Computed values

At the DFT (r2SCAN) level, Ir (space group P-3m1) shows an average surface energy of the equilibrium crystal shape of 2.60 J/m2, a flatness of the crystal's equilibrium form of 1.08, an elongation of the crystal's equilibrium form of 1, an equilibrium crystal shape (ECS) sphericity Ψ of 0.91 and a formation energy E_f of 5 nm NPs of 0.318 eV per atom.

At the r²SCAN+rVV10 level, Hg17Te2 (space group Pm) (remark: with most of the surface rearranged) shows an average surface energy of the equilibrium crystal shape of 0.42 J/m2, a flatness of the crystal's equilibrium form of 1.03, an elongation of the crystal's equilibrium form of 1.13 and a formation energy E_f of 5 nm NPs of 0.093 eV per atom.

According to DFT (r2SCAN), As4KSc5Te2 (space group P-3m1) has an average surface energy of the equilibrium crystal shape of 0.53 J/m2, a percentage of total facet area from the dominant form in the equilibrium morphology of 83 %, a flatness of the crystal's equilibrium form of 1.18, an elongation of the crystal's equilibrium form of 1, an equilibrium crystal shape (ECS) sphericity Ψ of 0.84 and a formation energy E_f of 5 nm NPs of -1.404 eV per atom.

According to DFT (r2SCAN), As2CsCu6Ni2Si6Tb3 (space group P-4m2) has an average surface energy of the equilibrium crystal shape of 0.66 J/m2, a percentage of total facet area from the dominant form in the equilibrium morphology of 64 %, a flatness of the crystal's equilibrium form of 3.67, an elongation of the crystal's equilibrium form of 1, an equilibrium crystal shape (ECS) sphericity Ψ of 0.71 and a formation energy E_f of 5 nm NPs of -0.486 eV per atom.

According to r²SCAN+rVV10, CsRh40Te8 (space group P4/mmm) has an average surface energy of the equilibrium crystal shape of 0.43 J/m2, a percentage of total facet area from the dominant form in the equilibrium morphology of 83 %, a flatness of the crystal's equilibrium form of 9.19, an elongation of the crystal's equilibrium form of 1 and an equilibrium crystal shape (ECS) sphericity Ψ of 0.46.

At the r²SCAN+rVV10 level, CsS3ScZn (space group Cmcm) shows an average surface energy of the equilibrium crystal shape of 0.52 J/m2, a percentage of total facet area from the dominant form in the equilibrium morphology of 45 %, a flatness of the crystal's equilibrium form of 1.05, an elongation of the crystal's equilibrium form of 1.25, an equilibrium crystal shape (ECS) sphericity Ψ of 0.90 and a formation energy E_f of 5 nm NPs of -1.595 eV per atom.

According to r²SCAN+rVV10, AuBi2Zr6 (space group P-62m) (face: (0 0 1)) has an average surface energy of the equilibrium crystal shape of 1.71 J/m2, a percentage of total facet area from the dominant form in the equilibrium morphology of 40 %, a flatness of the crystal's equilibrium form of 1, an elongation of the crystal's equilibrium form of 1.02, an equilibrium crystal shape (ECS) sphericity Ψ of 0.97 and a formation energy E_f of 5 nm NPs of -0.176 eV per atom.

According to DFT (r2SCAN), beta-Ge3N4 (space group P63/m) (remark: with most of the surface rearranged) has an average surface energy of the equilibrium crystal shape of 1.84 J/m2, a flatness of the crystal's equilibrium form of 1, an elongation of the crystal's equilibrium form of 1.35, an equilibrium crystal shape (ECS) sphericity Ψ of 0.92 and a formation energy E_f of 5 nm NPs of 0.022 eV per atom.

According to DFT (r2SCAN), RbY2Ti2TaO10 (space group P21/c) has an average surface energy of the equilibrium crystal shape of 0.57 J/m2, a percentage of total facet area from the dominant form in the equilibrium morphology of 58 %, a flatness of the crystal's equilibrium form of 2.85, an elongation of the crystal's equilibrium form of 1.02, an equilibrium crystal shape (ECS) sphericity Ψ of 0.71 and a formation energy E_f of 5 nm NPs of -3.293 eV per atom.

According to DFT (r2SCAN), BiNb4Ta19Tl (space group P4mm) has an average surface energy of the equilibrium crystal shape of 0.57 J/m2, a percentage of total facet area from the dominant form in the equilibrium morphology of 83 %, a flatness of the crystal's equilibrium form of 8.73, an elongation of the crystal's equilibrium form of 1 and an equilibrium crystal shape (ECS) sphericity Ψ of 0.47.

According to DFT (r2SCAN), NbO3Sr (space group P21/c) has an average surface energy of the equilibrium crystal shape of 0.67 J/m2, a percentage of total facet area from the dominant form in the equilibrium morphology of 33 %, a flatness of the crystal's equilibrium form of 1.12, an elongation of the crystal's equilibrium form of 1.87, an equilibrium crystal shape (ECS) sphericity Ψ of 0.85 and a formation energy E_f of 5 nm NPs of -2.857 eV per atom.

According to r²SCAN+rVV10, Pt2RbRhSe6 (space group P-31m) has an average surface energy of the equilibrium crystal shape of 0.46 J/m2, a percentage of total facet area from the dominant form in the equilibrium morphology of 50 %, a flatness of the crystal's equilibrium form of 2.79, an elongation of the crystal's equilibrium form of 1, an equilibrium crystal shape (ECS) sphericity Ψ of 0.77 and a formation energy E_f of 5 nm NPs of -0.503 eV per atom.

According to DFT (r2SCAN), AlZr3Si2S3 (space group Pmmn) has an average surface energy of the equilibrium crystal shape of 0.84 J/m2, a percentage of total facet area from the dominant form in the equilibrium morphology of 58 %, a flatness of the crystal's equilibrium form of 3.01, an elongation of the crystal's equilibrium form of 1.03, an equilibrium crystal shape (ECS) sphericity Ψ of 0.75 and a formation energy E_f of 5 nm NPs of -1.157 eV per atom.

According to r²SCAN+rVV10, CuNa2Si5Sr3YZn4 (space group R3m) has an average surface energy of the equilibrium crystal shape of 0.48 J/m2, a percentage of total facet area from the dominant form in the equilibrium morphology of 71 %, a flatness of the crystal's equilibrium form of 4.58, an elongation of the crystal's equilibrium form of 1, an equilibrium crystal shape (ECS) sphericity Ψ of 0.63 and a formation energy E_f of 5 nm NPs of -0.308 eV per atom.

At the DFT (r2SCAN) level, Ga11KO17 (space group P63/mmc) shows an average surface energy of the equilibrium crystal shape of 1.22 J/m2, a percentage of total facet area from the dominant form in the equilibrium morphology of 41 %, a flatness of the crystal's equilibrium form of 1.04, an elongation of the crystal's equilibrium form of 1, an equilibrium crystal shape (ECS) sphericity Ψ of 0.93 and a formation energy E_f of 5 nm NPs of -1.971 eV per atom.

According to DFT (r2SCAN), B14Mg6O30S (space group F23) (remark: with most of the surface rearranged) has an average surface energy of the equilibrium crystal shape of 1.12 J/m2, a flatness of the crystal's equilibrium form of 1, an elongation of the crystal's equilibrium form of 1, an equilibrium crystal shape (ECS) sphericity Ψ of 0.97 and a formation energy E_f of 5 nm NPs of -2.541 eV per atom.

According to DFT (r2SCAN), Li13Pd10H13 (space group Pmmm) has an average surface energy of the equilibrium crystal shape of 0.41 J/m2, a percentage of total facet area from the dominant form in the equilibrium morphology of 58 %, a flatness of the crystal's equilibrium form of 2.84, an elongation of the crystal's equilibrium form of 1.04, an equilibrium crystal shape (ECS) sphericity Ψ of 0.72 and a formation energy E_f of 5 nm NPs of -0.351 eV per atom.

At the DFT (r2SCAN) level, N11Y8Zr (space group P4mm) shows an average surface energy of the equilibrium crystal shape of 0.56 J/m2, a percentage of total facet area from the dominant form in the equilibrium morphology of 61 %, a flatness of the crystal's equilibrium form of 3.11, an elongation of the crystal's equilibrium form of 1, an equilibrium crystal shape (ECS) sphericity Ψ of 0.69 and a formation energy E_f of 5 nm NPs of -1.599 eV per atom.

According to r²SCAN+rVV10, O5Ta2 (space group Imma) has an average surface energy of the equilibrium crystal shape of 0.83 J/m2, a percentage of total facet area from the dominant form in the equilibrium morphology of 24 %, a flatness of the crystal's equilibrium form of 1.36, an elongation of the crystal's equilibrium form of 1.15, an equilibrium crystal shape (ECS) sphericity Ψ of 0.92 and a formation energy E_f of 5 nm NPs of -2.930 eV per atom.

According to DFT (r2SCAN), Cs2Mg2(SO4)3 (space group P213) has an average surface energy of the equilibrium crystal shape of 0.53 J/m2, a flatness of the crystal's equilibrium form of 1, an elongation of the crystal's equilibrium form of 1, an equilibrium crystal shape (ECS) sphericity Ψ of 0.94 and a formation energy E_f of 5 nm NPs of -2.055 eV per atom.

At the DFT (r2SCAN) level, BiCu2O8RbSr4 (space group P-1) shows an average surface energy of the equilibrium crystal shape of 0.25 J/m2, a percentage of total facet area from the dominant form in the equilibrium morphology of 75 %, a flatness of the crystal's equilibrium form of 5.1, an elongation of the crystal's equilibrium form of 1.2, an equilibrium crystal shape (ECS) sphericity Ψ of 0.57 and a formation energy E_f of 5 nm NPs of -2.015 eV per atom.

At the r²SCAN+rVV10 level, CsI5Th2 (space group Pbcm) shows an average surface energy of the equilibrium crystal shape of 0.24 J/m2, a percentage of total facet area from the dominant form in the equilibrium morphology of 62 %, a flatness of the crystal's equilibrium form of 3.54, an elongation of the crystal's equilibrium form of 1.07 and a formation energy E_f of 5 nm NPs of -1.222 eV per atom.

According to DFT (r2SCAN), N4Sc5Tl2 (space group P-3m1) has an average surface energy of the equilibrium crystal shape of 0.81 J/m2, a percentage of total facet area from the dominant form in the equilibrium morphology of 53 %, a flatness of the crystal's equilibrium form of 1.98, an elongation of the crystal's equilibrium form of 1, an equilibrium crystal shape (ECS) sphericity Ψ of 0.79 and a formation energy E_f of 5 nm NPs of -1.489 eV per atom.

At the r²SCAN+rVV10 level, CsCu4Sn2 (space group R-3m) shows an average surface energy of the equilibrium crystal shape of 0.63 J/m2, a percentage of total facet area from the dominant form in the equilibrium morphology of 44 %, a flatness of the crystal's equilibrium form of 1.77, an elongation of the crystal's equilibrium form of 1, an equilibrium crystal shape (ECS) sphericity Ψ of 0.87 and a formation energy E_f of 5 nm NPs of 0.065 eV per atom.